compound & system & theory & remark & result \\
\hline
cleavage of the Si-N bond in Si(NH$_{2}$)$_{2}$F-NHSiH$_{3}$ (Si3N4 cluster model) by aqueous HF in the presence of H$_{3}$PO$_{4}$ & associative reaction path, 1 M etchant as a preformed complex, 3 added explicit waters & LC-ωPBE-D3(BJ)/SMD//B3LYP-D4 & this method missed its lab check & Gibbs free energy of the fourth transition state (2 H transfers) relative to the separated reactants at 25 °C -76.8 kJ mol⁻¹; free energy of the adduct INT4 relative to the isolated reactants at 25 °C -124.0 kJ mol⁻¹; free-energy difference at 25 °C (fifth transition state, with Si–N cleavage, minus separated reactants) -79.1 kJ mol⁻¹; Gibbs energy ΔG of the post-reactive complex relative to the reactants at infinite separation (25 °C) -103.9 kJ mol⁻¹ \\
H$_{2}$F$_{3}$⁻-mediated Si–N bond breaking in the Si(NH$_{2}$)$_{2}$(OH)-NHSiH$_{3}$ cluster model of silicon nitride in water & microsolvated by 3 extra waters, 1 mol/L etchant, associative route & ωB97M-V/SMD//B3LYP-D4 & this method missed its lab check; in ωB97M-V/SMD it lies below a neighboring minimum, so is no barrier from that side & ΔG(TS4) vs. separated reactants (H transfer, 25 °C) -41.5 kJ mol⁻¹ \\
F⁻-induced Si–Ge bond scission in the SiGe model cluster SiF$_{3}$-GeH$_{3}$ in water & microsolvated by 3 extra waters, 1 mol/L etchant, associative route & DLPNO-CCSD(T)/CBS//B3LYP-D4 plus ωB97M-V/SMD solvation & this method missed its lab check & Gibbs free energy of the fourth transition state (2 H transfers) relative to the separated reactants at 25 °C 10.7 kJ mol⁻¹; Gibbs energy ΔG of the post-reactive complex relative to the reactants at infinite separation (25 °C) -116.9 kJ mol⁻¹ \\
aqueous-phase Si–N bond cleavage by H2O, assisted by H$_{3}$PO$_{4}$, at the Si(OH)$_{2}$-NH linkage of the ring Si(OH)$_{2}$NH(SiH$_{2}$NH)$_{2}$ (cluster model of silicon nitride) & microsolvated by 3 extra waters, 1 mol/L etchant, associative route & LC-ωPBE-D3(BJ)/SMD//B3LYP-D4 & this method missed its lab check & Gibbs free energy of the fourth transition state (Si-N bond cleavage) relative to the separated reactants at 25 °C 30.2 kJ mol⁻¹; Gibbs energy ΔG of the post-reactive complex relative to the reactants at infinite separation (25 °C) -29.9 kJ mol⁻¹ \\
the aqueous cleavage of the In-O bond of In(OH)2(H2O)-OIn(OH)2(H2O) (a cluster model of In2O3) by H3PO4 & 3 further explicit waters, etchant at 1 mol/L, a path on which the metal first binds the new group & PBE0-D3(BJ)/SMD//B3LYP-D4 & this method missed its lab check; includes the metal's uptake of water; the metal may hold too few waters; forms with a further bridge, which can be much lower, were left out & Gibbs free energy of the fourth transition state (In-O bond cleavage) relative to the separated reactants at 25 °C -67.6 kJ mol⁻¹; Gibbs energy ΔG of the post-reactive complex relative to the reactants at infinite separation (25 °C) -73.1 kJ mol⁻¹ \\
H₃PO₄-induced splitting of the Si–N bond in a water-solvated silicon nitride cluster (Si(NH₂)₃-NHSi(OH)₃) & 3 additional explicit water molecules, 1 M etchant, associative mechanism & ωB97M-V/C-PCM//B3LYP-D4 & this method missed its lab check & Gibbs free energy of the fourth transition state (Si-N bond cleavage) relative to the separated reactants at 25 °C -28.5 kJ mol⁻¹; Gibbs energy ΔG of the post-reactive complex relative to the reactants at infinite separation (25 °C) -43.5 kJ mol⁻¹ \\
the aqueous cleavage of the Si-O bond of Si(NH2)3-OSiH3 (a cluster model of silicon oxynitride) by water & 3 further explicit waters, in pure water, associative path & DLPNO-CCSD(T)/CBS//B3LYP-D4 plus ωB97M-V/SMD solvation & this method missed its lab check & Gibbs free energy of TS4 (Si–O bond formation) relative to the separated reactants at 25 °C 59.0 kJ mol⁻¹; free energy of the adduct INT4 relative to the isolated reactants at 25 °C -10.0 kJ mol⁻¹; free-energy difference at 25 °C (fifth transition state, with Si–O cleavage, minus separated reactants) 39.0 kJ mol⁻¹; Gibbs energy ΔG of the post-reactive complex relative to the reactants at infinite separation (25 °C) -13.8 kJ mol⁻¹ \\
HF$_{2}$⁻-mediated Si–N bond breaking in the Si(NHSiH$_{3}$)$_{2}$(NH$_{2}$)-NHSiH$_{3}$ cluster model of silicon nitride in water & microsolvated by 3 extra waters, 1 mol/L etchant, associative route & r2SCAN-D4/SMD//B3LYP-D4 & this method missed its lab check & Gibbs free energy of the fourth transition state (Si-N bond cleavage) relative to the separated reactants at 25 °C 10.7 kJ mol⁻¹; Gibbs energy ΔG of the post-reactive complex relative to the reactants at infinite separation (25 °C) -45.9 kJ mol⁻¹ \\